{"compound": "GeSi4Sn", "space_group": "I-4m2", "system": "ε_biax = -0.75% in the (001) plane", "method": "MS2", "strain energy E_s [meV/atom]": 1.381, "average in-plane normal stress (+ tensile, − compressive) [GPa]": -1.227}
{"compound": "antifluorite dimagnesium silicide", "system": "ε_biax = -2% in the (111) plane", "method": "LAK", "strain energy E_s [meV/atom]": 8.335, "average in-plane normal stress (+ tensile, − compressive) [GPa]": -3.295}
{"compound": "Ti3Se", "space_group": "Cmcm", "system": "on the lattice of Ti3S", "method": "hybrid DFT (HSE06)", "calculated E_g [eV]": 0.0}
{"compound": "ClF2La", "space_group": "R-3m", "method": "HSE06+D3", "calculated lowest direct band-gap energy E_dir [eV]": 7.334}
{"compound": "BaGaMgSn2", "space_group": "I-4m2", "method": "DFT-PBEsol", "in-plane ρλ product [10⁻¹⁶ Ω m²]": 28.63, "c-axis resistivity–mean free path product [10⁻¹⁶ Ω m²]": 12.32, "isotropic Poisson ratio (VRH)": 0.384, "polycrystalline longitudinal sound velocity [km s⁻¹]": 3.135, "shear sound speed (polycrystalline) [km s⁻¹]": 1.361, "θ_D from the mean sound velocity [K]": 151.2}
{"compound": "Co4SnSi7", "space_group": "P-43m", "method": "GFN1-xTB (tight binding)", "θ_D from the mean sound velocity [K]": 410.2}
{"compound": "tungstia", "space_group": "Pbcm", "method": "DFT (r2SCAN)", "calculated E_g [eV]": 1.7, "experiment": "WO3 (P21/c): band gap 2.7 eV (indirect)"}
{"compound": "chalcopyrite beryllium silicon nitride", "space_group": "I-42d", "system": "ε_biax = -1% in the (110) plane", "method": "mBEEF", "calculated E_g [eV]": 4.3}